DFT results

V₃CN₂ [Ima2, orthorhombic], keeping the Ta₃CN₂ lattice | PBEsol | bulk resistivity at room temperature: 73 μΩ cm
AlHgSBr [P3m1, trigonal] | r2SCAN+D3(BJ) (remark: without LO-TO splitting) | ω_max(Γ): 513 cm-1
Ti3Mo4 [R3m] | r2SCAN | E_f: -0.1 eV/atom
NiRu₃ [Pmm2, orthorhombic] | MACE-MPA-0 (machine-learned potential) | V/N: 13 A^3/atom